Computed values

Q: What does DFT (PBE) give for ZrSiC2 (R3m) (under biaxial strain of +4.5% in the (0001) plane)?
A: The cell parameter a is 3.463 Å, the lattice parameter c is 16.57 Å, the ρ_calc is 4.147 g/cc, the mean nearest-neighbor separation is 2.007 Å, the shortest C–X distance (X in the first shell) is 1.893 Å and the longest C bond length in the first coordination shell is 2.230 Å.

Q: What does DFT (PBE) give for Y2GaSn2As (Amm2) (-1.6% uniaxial strain along [100])?
A: The cell parameter a is 6.069 Å, the unit-cell parameter b is 4.433 Å, the lattice parameter c is 10.72 Å, the ρ_calc is 6.448 g/cc, the mean nearest-neighbor separation is 2.968 Å and the shortest Y–X distance (X in the first shell) is 2.930 Å.

Q: What does DFT (PBEsol) give for TiRuO4 (Cmmm)?
A: The cell parameter a is 6.441 Å, the unit-cell parameter b is 6.465 Å, the lattice parameter c is 3.008 Å, the ρ_calc is 5.646 g/cc, the mean nearest-neighbor separation is 1.954 Å and the shortest Ti–X distance (X in the first shell) is 1.955 Å.

Task: estimate the DFT (PBE) result for Y8Fe5B12 (Imm2).
Answer: cell parameter a 3.638 Å, unit-cell parameter b 7.251 Å and lattice parameter c 26.11 Å

Q: What does DFT (LDA) give for H4NF (P63mc) (+1% biaxial strain in the (0001) plane)?
A: The cell parameter a is 4.385 Å, the lattice parameter c is 6.941 Å, the ρ_calc is 1.064 g/cc, the mean nearest-neighbor separation is 1.147 Å, the shortest H–X distance (X in the first shell) is 1.059 Å and the longest H bond length in the first coordination shell is 1.060 Å.
Measurements on unstrained H4NF (solid, P63mc) find a density of 1.009 g/cm³ (298 K, hexagonal). Measurements on unstrained H4NF (wurtzite, P63mc) find a = 4.439, c = 7.165 Å (298 K).

Task: estimate the DFT (PBE) result for CsLiPb2Cl6 (P4/mmm) (at 6 GPa).
Answer: cell parameter a 5.244 Å, lattice parameter c 10.90 Å, ρ_calc 4.248 g/cc, mean nearest-neighbor separation 2.856 Å, shortest Pb–X distance (X in the first shell) 2.654 Å and longest Pb bond length in the first coordination shell 2.797 Å

Task: estimate the DFT (PBEsol) result for Pb3ZrTi2O9 (P4mm) (-1% biaxial strain in the (001) plane).
Answer: cell parameter a 3.914 Å, lattice parameter c 12.87 Å, ρ_calc 8.026 g/cc, mean nearest-neighbor separation 2.035 Å, shortest Ti–X distance (X in the first shell) 1.765 Å and longest Ti bond length in the first coordination shell 1.980 Å

Q: What does DFT (PBEsol) give for MgCdZn2O4 (P3m1) (+2.25% strain applied along the [11-20] axis)?
A: The cell parameter a is 3.311 Å, the lattice parameter c is 10.74 Å, the ρ_calc is 5.314 g/cc, the mean nearest-neighbor separation is 1.993 Å, the shortest O–X distance (X in the first shell) is 1.954 Å and the longest O bond length in the first coordination shell is 2.220 Å.

Q: What does DFT (PBEsol) give for MnFeNiO4 (Imma) (+1.6% strain applied along the [100] axis)?
A: The cell parameter a is 5.808 Å, the unit-cell parameter b is 5.918 Å, the lattice parameter c is 8.065 Å, the ρ_calc is 5.594 g/cc, the mean nearest-neighbor separation is 1.912 Å and the shortest Fe–X distance (X in the first shell) is 1.885 Å.

Q: What does DFT (LDA) give for Ti2AgIn (P4mm)?
A: The cell parameter a is 3.282 Å, the lattice parameter c is 6.304 Å, the ρ_calc is 7.785 g/cc and the mean nearest-neighbor separation is 2.774 Å.

Task: estimate the DFT (PBEsol) result for Cd2ZnTe3 (I-4m2) (-3% strain applied along the [001] axis).
Answer: cell parameter a 4.535 Å, lattice parameter c 18.57 Å, ρ_calc 5.851 g/cc, mean nearest-neighbor separation 2.723 Å, shortest Cd–X distance (X in the first shell) 2.790 Å and longest Cd bond length in the first coordination shell 2.794 Å

Task: estimate the PBE+D3(BJ) result for AlB5N6 (R32).
Answer: cell parameter a 4.527 Å, lattice parameter c 19.35 Å, ρ_calc 2.395 g/cc, mean nearest-neighbor separation 1.486 Å, shortest Al–X distance (X in the first shell) 1.730 Å and longest Al bond length in the first coordination shell 1.730 Å